compound; symmetry; system; functional; computed VBM–CBM gap [eV]
cubic Na3SbS4; I-43m, no. 217; +1% uniaxial strain along [111]; GW (G0W0@PBE); 3.37